DFT results

[transition-state theory on ωB97M-V//r2SCAN+rVV10] amorphous SiO₂ with 4.1 OH/nm², reaction CoCp(CO)2 → Co(C5H5)(CO)* + CO (CoCp(CO)2 = dicarbonyl(cyclopentadienyl)cobalt) at a full inhibitor layer of (dimethylamino)trimethylsilane (bound by SiMe3(NMe2) + H* → SiC3H9* + C2H7N; 2.8 per nm²), less one molecule per cell,, A = 1.45 nm², P = 10 Pa (remark: not checked against measurements; its electronic state is in doubt; no saddle was found; one patch of a glass that a learned potential made; the products lie above the transition state; the slab has a lower form; with estimated vibrations): log10 of the reaction probability per collision (250 °C) = -12.9
[transition-state theory on HSE06-D3(BJ)//r2SCAN+rVV10] amorphous Al2O3 with 7.2 OH per nm², reaction O-[C4H12NSi]* + WCl5 → O-WCl4* + [C4H12NSi]Cl at a full inhibitor layer of bis(dimethylamino)dimethylsilane (bound by SiMe2(NMe2)2 + H* → SiC4H12N* + C2H7N; 1.8 per nm²), 1.11 nm² cell, gas at 10 Pa (remark: not checked against measurements; from a constrained structure, not a true saddle; one patch of a glass that a learned potential made; the slab has a lower form; the true top may be higher; with estimated vibrations): log10 of the reaction probability per collision (400 °C) = -0.8
[transition-state theory on r2SCAN+rVV10] clean tungsten (110) surface, reaction C8H18O3P* + H2 → OctPO3H2 + H* at a full inhibitor layer of octylphosphonic acid (bound by OctPO3H2 → PC8H18O3* + ½ H2; 5.4 per nm²), A = 1.48 nm², P = 10 Pa (remark: this method missed its lab check on layers' densities and losses): log10 of the reaction probability per collision (250 °C) = -20.0
[transition-state theory on r2SCAN+rVV10] clean TiN(100) surface, reaction [C4H9S]* + InMe3 → Me* + [C4H9S]InMe2 (InMe3 = trimethylindium) at a full inhibitor layer of butanethiol (bound by BuSH → C4H9S* + ½ H2; 5.6 per nm²), A = 1.78 nm², P = 10 Pa (remark: not checked against measurements; from a constrained structure, not a true saddle; the constraint may raise the top; the reference layer relaxed to a lower form; with estimated vibrations): log10 of the reaction probability per collision (250 °C) = -21.0
[transition-state theory on rev-vdW-DF2//r2SCAN+rVV10] bare Ru(0001), reaction AlH3(NMe3) → AlH2(NMe3)* + H* (AlH3(NMe3) = trihydrido(trimethylamine)aluminium) at a full inhibitor layer of (dimethylamino)trimethylsilane (bound by SiMe3(NMe2) → SiC5H14N* + ½ H2; 1.9 per nm²), less one molecule per cell,, 1.57 nm² cell, gas at 10 Pa (remark: not checked against measurements; an unconfirmed saddle; with estimated vibrations): log10 of the reaction probability per collision (250 °C) = 0.0
[transition-state theory on rev-vdW-DF2//r2SCAN+rVV10] bare amorphous HfO₂ surface, reaction Mo(PhEt)2 → Mo(PhEt)* + PhEt (Mo(PhEt)2 = bis(ethylbenzene)molybdenum), A = 1.19 nm², P = 10 Pa (remark: this method missed its lab check on sticking probabilities; a higher saddle may lie on the way; a lower path may exist; an unconfirmed saddle; an upper limit; one patch of a glass that a learned potential made): log10 of the reaction probability per collision (250 °C) = -10.9
[transition-state theory on optB88-vdW//r2SCAN+rVV10] clean copper (111) surface, reaction [C6H6N]* + Ru(EtCp)(NC4H4) → EtCp* + [C6H6N]Ru(NC4H4) (Ru(EtCp)(NC4H4) = (ethylcyclopentadienyl)(pyrrolyl)ruthenium) at a full inhibitor layer of aniline (bound by aniline → C6H6N* + ½ H2; 5.4 per nm²), A = 1.48 nm², P = 10 Pa (remark: not checked against measurements; a higher saddle may lie on the way; a surface atom is drawn up, over an unknown barrier; no saddle was found; the products lie above the transition state; with estimated vibrations): log10 of the reaction probability per collision (250 °C) = -38.7
[transition-state theory on r2SCAN+rVV10] bare Mo(110), reaction [C4H11O3Si]H* + MoCl5 → [C4H11O3Si]MoCl4* + HCl at a full inhibitor layer of butyltrihydroxysilane (bound by Si(nBu)(OH)3 → SiC4H11O3* + ½ H2; 5.2 per nm²), 1.54 nm² cell, gas at 10 Pa (remark: not checked against measurements; an unconfirmed saddle; each molecule is taken to wait as the bound ion; the reference layer relaxed to a lower form; with estimated vibrations): log10 of the reaction probability per collision (400 °C) = -4.0